Compound & Symmetry & System & Theory & Remark & Result \\
\hline
gas-phase dissociative electron attachment e⁻ + AlMe2(Me-amd) → AlMe(Me-amd) + CH3⁻ & - & Me-amd: N,N'-dimethylacetamidinato & r²SCAN-D4//ωB97X-D3(BJ) & not checked against measurements & 0 K thermochemical threshold energy 3.48 eV \\
H/Ge(100)-(2×1) at 1 ML coverage (one H on each dimerized Ge) & - & band of the bend of GeH bonded to three Ge (2 modes per cell) at the reacting site after the step Ge-H* + HfCl4 → Ge-HfCl3* + HCl, 1.3 nm² surface cell & r²SCAN+rVV10 & the product may have lower forms & harmonic wavenumber of the lowest mode in the band 551 cm-1; maximum harmonic wavenumber among the band's modes 573 cm-1 \\
amorphous phase of In-Ga-Zn-O with 1:1:2 cation stoichiometry & - & O atom (bonded to 2 In and 2 Zn; 2.96 Å from the defect) at an O vacancy holding one H (charge +1; as H on metal; the missing O was bonded to 2 In and 2 Zn; nearest metals Zn at 1.8 Å, In at 2.1 Å, In at 2.3 Å, Zn at 2.5 Å and In at 3.1 Å) & DFT (r2SCAN) & not checked against measurements; a learned potential made the glass; without the cell's charged background, about 0.2 eV higher per unit of positive charge; with the core hole its sign may differ & initial-state O 1s binding energy relative to the average for oxygen in the defect-free film 0.31 eV; ΔE_B(O 1s, initial state) with respect to the same site in the defect-free cell -0.03 eV \\
phi-AgIn2 & I4/mcm, No. 140 & - & DFT (PBEsol) & not checked against measurements & electron-phonon coupling strength λ 0.602; transport electron-phonon coupling constant λ_tr along a 0.546; transport electron-phonon coupling constant λ_tr along c 0.567; ω_ln (log-averaged phonon frequency) 7.96 meV \\
ZnMe2 adsorbed on amorphous SiO2 with 4.1 OH per nm² & - & coverage 0.69 per nm², intact & r²SCAN+rVV10 & one small patch, and a learned potential made the glass; the surface is metastable, as it has a lower form & net QTAIM charge of the adsorbate 0.04 e; ΔE_vac on adsorption 0.26 eV \\
an isolated pair of neutral Li and Na atoms & - & lowest electronic state found & scalar-relativistic r²SCAN & - & highest occupied molecular orbital (HOMO) energy at r = 2 Å -3.51 eV; highest occupied molecular orbital (HOMO) energy at r = 2.2 Å -3.42 eV; highest occupied molecular orbital (HOMO) energy at r = 2.4 Å -3.34 eV \\
wurtzite Al0.75Sc0.25N with La on 8.33% of the cation sites & - & (0001) film at -1% biaxial strain, one quasi-random Al32Sc12La4N48 cell & DFT (r2SCAN) & the same calculation in r2SCAN+rVV10 missed its lab check & high-frequency dielectric constant perpendicular to the c axis 5.25; electronic dielectric constant along [0001] 5.39 \\
In–P oxidation by Br2(aq) in InP modeled as the InCl2(H2O)-PH2 cluster & - & multistep oxidation in 1 M etchant with 3 extra explicit solvent waters & ωB97M-V/SMD//B3LYP-D4 & this method missed its lab check; the vibrations don't confirm a saddle; includes the metal's uptake of water; the metal may hold too few waters & ΔE(TS2, In–P cleavage) relative to separated reactants -229.5 kJ/mol \\
amorphous HfO2 at zero adsorbate coverage & - & etch step *HfF + HF(g) → *HfF-F + H (on 1 O) (HF splitting its H-F bond; once the site has reacted with 1 HF), 1.19 nm² supercell & r²SCAN+rVV10 & one patch of a glass that a learned potential made & TS Bader partial charge on the reacting O atom -1.35 e; TS Bader partial charge on the reacting Hf atom 2.74 e; TS Bader partial charge on the reacting F atom -0.77 e; TS Bader partial charge on the reacting H atom 0.66 e \\
gaseous Co(allyl)(CO) & - & name: (allyl)(carbonyl)cobalt & CCSD(T)//ωB97X-D3(BJ) & not checked against measurements; spin-contaminated & vertical electron affinity 0.65 eV; electron affinity (adiabatic) 1.28 eV \\
Ga2O3 (amorphous) & - & Ga atom (bonded to 4 O; 3.91 Å from the defect) at interstitial H (charge +1; as a hydroxyl; nearest metals Ga at 2.4 Å, Ga at 2.5 Å, Ga at 2.6 Å, Ga at 2.7 Å and Ga at 3.2 Å) & DFT (r2SCAN) & such values missed their lab check; a learned potential made the glass & nuclear quadrupole coupling constant C_Q of ⁷¹Ga 32.5 MHz; EFG asymmetry parameter η 0.17 \\
antipolar HfO2 (orthorhombic, Pbca, No. 61) with cation-site occupancies of 6.25% La and 6.25% Gd and a compensating O-site vacancy fraction of 3.12% & - & fully relaxed, single Hf28La2Gd2O62 SQS & DFT (PBEsol) & not checked against measurements & relative energy with respect to the ferroelectric Pca2_1 phase -3.0 meV per formula unit \\
amorphous phase of In-Ga-Zn-O with 3:2:1 cation stoichiometry & - & Zn atom (bonded to 4 O at 1.89 to 2.05 Å) (the higher in coupling of 2 such), pristine, quenched model 2 & r²SCAN with semicore states & such values missed their lab check; a learned potential made the glass & ⁶⁷Zn quadrupole coupling C_Q (eQV_zz/h) 21.2 MHz \\
Si(100)-2×1:Cl, with a single Cl on every dimer atom & - & SiHCl3 adsorbed, surface cell area 1.18 nm² & r²SCAN+rVV10 & not checked against measurements & molecular adsorption energy, E(surface + molecule) − E(surface) − E(molecule) -0.27 eV \\
MoBr3 adsorbed on Mo(110) with an O precoverage of 8.0 nm⁻² & - & supercell area of 1.12 nm² & rev-vdW-DF2 & the layer rearranges into a higher form than its reference, and a lower one may exist & shortest bond between an Mo atom of the adsorbate and an Mo atom of the surface 2.51 Å; minimum bond length from adsorbed-species bromine to surface molybdenum 2.72 Å; maximum Mo-Br bond length within the adsorbate 2.62 Å \\
substitutional As atom in the top layer of Rh(110) & - & - & RPBE on rescaled rev-vdW-DF2 geometries & the same calculation in rev-vdW-DF2 missed its lab check on pure metals & E_subst for As replacing Rh, with μ(As) = E(AsH3, gas) − (3/2)E(H2, gas) and μ(Rh) = E(solid Rh) per atom -2.34 eV; energy change on moving the impurity to this site from an equivalent site 5.2 Å below the surface -1.84 eV \\
O interstitial in amorphous In-Ga-Zn-O (In:Ga:Zn = 2:3:1) & - & Fermi level at the CBM, chemical potential set by ½O2, site forming a peroxide-type O–O dimer in the 0 charge state, with In neighbors at 2.16 and 2.26 Å from one atom and 2.16 and 2.24 Å from the other & DFT (r2SCAN) & a learned potential made the glass; not checked against measurements, and a related check on crystals missed; one site in one model & formation energy in charge state 0 0.90 eV; formation energy in charge state -2 -1.51 eV \\
2H-aluminium nitride & - & B at the Al position (B_{Al}), charge +1, spin 1/2, about Cs symmetry, nucleus: Al with 4 N at 1.88 to 1.90 Å, 4.62 Å from the atom with the most spin, mean of 2 alike & hybrid DFT (HSE06) & the isotropic part lacks core polarization & principal ²⁷Al hyperfine coupling of smallest magnitude 2.38 MHz; principal ²⁷Al hyperfine coupling of second-largest magnitude 2.40 MHz; largest-magnitude principal value of the ²⁷Al hyperfine tensor 5.69 MHz \\
RP Sr2TiO4 & - & (001) film biaxially strained by +0.5%, I4/mmm structure, indexed on the parent RP cell with a ≤ b, single domain, clamped at constant strain, 0 K & DFT-LDA & the same calculation in r2SCAN+rVV10 missed its lab check & large-signal ε_r (E ⊥ film plane, ±1 MV/cm) 18.0; induced out-of-plane polarisation at a field of 1 MV/cm 1.51 μC cm⁻²; energy density ∫E dP on charging to 1 MV/cm along the surface normal 0.75 J/cm³ \\
Σ7 (321)[-111] symmetric tilt grain boundary in rock-salt TiC & - & - & RPBE & not checked against measurements & work of separation (W_sep) 3.26 J m⁻² \\
gaseous RhCp(C2Me2)(CO) & - & name: (2-butyne)(carbonyl)(cyclopentadienyl)rhodium & binary-encounter-Bethe (BEB) theory on Hartree-Fock orbitals with an ωB97M-V threshold & not checked against measurements; Hartree-Fock's electronic state may differ from DFT's & maximum total electron-impact ionization cross section 28.1 Å²; electron impact energy at maximum σ_ion 78 eV \\
reaction [Co(H2O)6]²⁺ + C6H4N3⁻ ⇌ [Co(C6H4N3)(H2O)5]⁺ + H2O in aqueous solution & - & ligand, in any protonation state: benzotriazole & LC-ωPBE-D3(BJ)/SMD//B3LYP-D4 with no outer waters & the same calculation in ωB97M-V/SMD missed its lab check; the method's mean absolute error on like measurements is 8.8 log units & lg K for complex formation at 25 °C 8.5 \\
Cu & Fm-3m & adsorbed atomic H on the (100) surface, unreconstructed, with the step along [011], on the vicinal (9 -1 1) surface with terraces 11.4 Å wide, one H per 7.6 Å of step & DFT (PBEsol) & not checked against measurements; the binding is too near zero to tell its sign & energy gain on moving from the preferred terrace site to the preferred step site (positive if more stable at the step) 0.03 eV; change in step line energy upon H segregation from the terrace to the step edge -5 meV/Å; dilute-limit Boltzmann estimate of log10(best step site occupancy/best terrace site occupancy) at 25 °C 0.6; dilute-limit Boltzmann estimate of log10(best step site occupancy/best terrace site occupancy) at 200 °C 0.4; dilute-limit Boltzmann estimate of log10(best step site occupancy/best terrace site occupancy) at 400 °C 0.3 \\
ZnO (P63mc) with Si on 1.39% of the Zn sites (5.9×10²⁰ cm⁻³) & - & periodic array of neutral dopants, at the undoped r2SCAN lattice, no spin-orbit coupling & TASK on r²SCAN geometries & not checked against measurements & E_F relative to the CB edge (undoped host, rigid bands, equal number of added electrons) 1.139 eV; rigid-band density of states at the Fermi level of the undoped host at the same electron concentration 2e+21 per eV per cm³ \\
an isolated pair of neutral Ag and Sn atoms & - & lowest electronic state found, spin-unrestricted & scalar-relativistic LDA & unlike r2SCAN's & number of excess majority-spin electrons at a distance of 0.5 Å 3; number of excess majority-spin electrons at a distance of 1.5 Å 1; number of excess majority-spin electrons at a distance of 1.6 Å 1 \\
F on O's site in amorphous In-Ga-Zn oxide (In:Ga:Zn = 1:3:6) & - & at an O site originally bonded to Ga at 1.82 Å, Zn at 1.87 Å, Zn at 1.94 Å & HISS & a learned potential made the glass; not checked against measurements; one site in one model & trap depth E_c − E_t (+/−) -0.39 eV \\
gaseous c-C4H2F6 & - & name: 1,1,2,2,3,3-hexafluorocyclobutane & B2GP-PLYP-D3(BJ)//ωB97X-D3(BJ) & not checked against measurements; the ion is at best metastable & adiabatic electron affinity EA_ad (pronounced bond stretching in the anion) -0.29 eV; anion vertical detachment energy (anion greatly stretched) 2.63 eV \\
surface reaction COOH_ads → CO2_ads + H_ads on single-crystal Co(0001) & - & - & optB88-vdW//rev-vdW-DF2 & the same calculation in rev-vdW-DF2 missed its lab check & forward barrier E_a,fwd, referenced to the adsorbed reactant 1.02 eV \\
non-crystalline Si3N4 with 4.3 surface NH2 and 4.3 surface NH per square nanometer & - & reaction N-H* + Hf(NO3)4 → N-Hf(NO3)3* + HNO3 at a full inhibitor layer of acetic acid (bound by AcOH + NH2* → C2H3O2* + NH3; 4.3 per nm²), 10 Pa gas pressure, 1.16 nm² cell & transition-state theory on rev-vdW-DF2//r²SCAN+rVV10 & not checked against measurements; from a constrained structure, not a true saddle; its edge-sharing tetrahedra may be unusually reactive; one patch of a glass that a learned potential made; the slab has a lower form; with estimated vibrations & log10 of the site-normalised net rate (s⁻¹) at 150 °C, parallel reactions not considered -13.7; log10 of the site-normalised net rate (s⁻¹) at 250 °C, parallel reactions not considered -11.7; log10 of the site-normalised net rate (s⁻¹) at 350 °C, parallel reactions not considered -10.4 \\
gas-phase reaction [Sc(SiH3)3]2 → 2 Sc(SiH3)3 & - & - & ωB97M(2)//PBE0-D3(BJ) & not checked against measurements & enthalpy of dissociation at 298 K 372.0 kJ/mol \\
gas-phase reaction GaCl(OiPr)2 → GaCl(OiPr) + OiPr & - & - & PBE0-D3(BJ) & not checked against measurements & BDE at 298 K 348.3 kJ/mol; molar reaction entropy Δ_rS_m at 298 K and 1 bar 191 J/(mol K) \\
rhodium monosilicide & P213, No. 198 & N interstitial (N_{i}) & LAK + defect scattering theory & not checked against measurements; only the initial slope, as a whole at.% may add far less; may not be converged with the cell's size & residual resistivity increase per at.% of defects, dilute limit 455 μΩ cm per at.% \\